## Mg3RuPd2Sn3 [P-62m], (10-10) slab, slab thickness = 13.1 Å
DFT-PBEsol results
electronic density of states near the Fermi level (within about 0.2 eV): 0.568 states/eV per atom

## TiMoAlC [P6_3mc]
DFT (LDA) results
electronic density of states near the Fermi level (within about 0.4 eV): 0.437 states/eV per atom